DFT results

## tetragonal SrAl2ZrO6 (strontium aluminum zirconium oxide) (P4/mmm)
PBE results
mean atomic volume: 10.3 A^3/atom

## Ce2YLuO6 (P3m1)
SevenNet-l3i5 (machine-learned potential) results
elastic stiffness coefficient c44: 63.09 GPa

## Mn3Co2Ni (P4/mmm), +1.6% biaxial strain in the (001) plane
PBE results
net magnetic moment μ: 2.15 μ_B/atom

## cubic EuBaHfTiO6 (F-43m), -3% biaxial strain in the (001) plane
r2SCAN results
maximum local spin moment: 6.510 μ_B

## TiTa2NbO8 (Immm)
CHGNet 0.3.0 (machine-learned potential) results
remark: without LO-TO splitting
maximum zone-center phonon frequency (no LO-TO splitting): 573 cm⁻¹

## tetragonal Pb2TiSnO6 (lead titanium tin oxide) (P4/mmm), at 15 GPa
PBEsol results
lattice parameter a: 3.913 Å
cell length c: 7.784 Å
density: 9.434 g/cc
mean NN distance: 2.084 Å
shortest bond length from Pb to its first coordination sphere: 2.711 Å
maximum distance from Pb to its first-shell neighbors: 2.809 Å

## monoclinic HfTi7N8 (hafnium titanium nitride) (P2/m)
revPBE results
remark: doubtful: it includes the strain energy of another functional's geometry
formation energy: -1.55 eV atom⁻¹

## rhombohedral TiWCN (R3m)
LDA results
mean atomic volume: 9.7 A^3/atom